monoclinic Sn11Si in C2, #5
functional: r²SCAN
remark: doubtful: two programs disagree under PBEsol
mixing enthalpy (reference states: Si and Sn, both in space group P43212): 34.61 meV/atom